RbCuO (Cmcm)
functional: HSE06 hybrid DFT
highest zone-centre vibration of the computed cell: 618.6 cm⁻¹

SrCaAuSb (I4̄m2, #119)
functional: DFT-LDA
highest zone-centre vibration of the computed cell: 199.1 cm⁻¹
energy of mixing from Sr2AuSb and Ca2AuSb in the Fm-3m structure: 16.93 meV/atom

Fe₄AsP (Imma, #74)
functional: SevenNet-l3i5 (machine-learned potential)
remark: not the ground state
highest zone-centre vibration of the computed cell: 413.2 cm⁻¹

bismuth disulfide (BiS₂) (P2₁, #4)
functional: rVV10
highest zone-centre vibration of the computed cell: 450.3 cm⁻¹

Gd₃GaO (P4̄m2, #115), cell parameters taken from Gd₃AlO
functional: DFT (PBEsol)
highest zone-centre vibration of the computed cell: 414.7 cm⁻¹
largest spin moment on one atom: 6.908 μB

Pb₂HfTiSe₆ (P1̄, #2)
functional: r2SCAN meta-GGA
highest zone-centre vibration of the computed cell: 274.0 cm⁻¹

Ba₈Si₃GeO₁₆ (Pm, #6)
functional: r2SCAN meta-GGA
highest zone-centre vibration of the computed cell: 924.5 cm⁻¹
energy of mixing from Ba2SiO4 and Ba2GeO4 in the Pnma structure: 1.942 meV/atom

Ra₃Sr₃S₂O₄ (P1̄, #2)
functional: r²SCAN+D3(BJ)
highest zone-centre vibration of the computed cell: 371.8 cm⁻¹

Li₂MgCdSb₂ (P4̄m2, #115)
functional: r2SCAN meta-GGA
highest zone-centre vibration of the computed cell: 323.4 cm⁻¹

Cr2GaC (C2/m)
functional: r2SCAN meta-GGA
remark: doubtful
highest zone-centre vibration of the computed cell: 647.2 cm⁻¹

La₂NiO₂ (I4/mmm, #139)
functional: PET-OMat-S (machine-learned potential)
highest zone-centre vibration of the computed cell: 491.4 cm⁻¹

PbSn₃Te₃Se (Amm2, #38)
functional: DFT (PBEsol)
remark: doubtful: the cells may differ in a second way, such as a distortion that only some of them made, so their differences needn't come from the stated change
highest zone-centre vibration of the computed cell: 127.5 cm⁻¹